Calculated properties

Crystal, Symmetry, Case, Functional, Typical spacing from one iodine atom to the closest other iodine atom [Å], Typical distance d(I–Ta) to the closest Ta atom [Å], Typical spacing from one tantalum atom to the closest other tantalum atom [Å]
tantalum (Ta), "Im-3m, No. 229", "randomly distributed I_Ta substitutional defects, N_defects/N_sites = 6.0/100", PBEsol, 3.80, 2.83, 2.79